DFT results

bare Rh(111), ordered monolayer of the phosphonic acid C10H6F17O3P (R-PO(OH)2 → RPO3H* + ½ H2, R = 1H,1H,2H,2H-perfluorodecyl), 3.22 molecules per nm², 2 per cell by BEEF-vdW on rev-vdW-DF2 geometries (remark: not checked against measurements) -> reaction energy per molecule relative to the uncoated surface and gas-phase molecules (negative = favorable) -1.69 eV, work function of the surface without the monolayer 5.37 eV